Calculated properties

At the HSE06 level, an O vacancy with added 2 H near the interface of SiO2 on the polar faces of 4H-SiC (model 3) (0.8 Å into the amorphous SiO2 from interface 1, the Si face, (0001), of 4H-SiC against SiO2) (remark: one site in one model; one charge is only metastable; this method missed its lab check) shows a trap energy ET − EV for the 0/-1 transition, with EV of 4H-SiC of 3.50 eV.